DFT results

Tl4H4TeSe3 in P1
functional: r²SCAN+rVV10
remark: doubtful: it includes the strain energy of another functional's geometry
energy of mixing from TlHSe and TlHTe in the P-1 structure: 3.484 meV/atom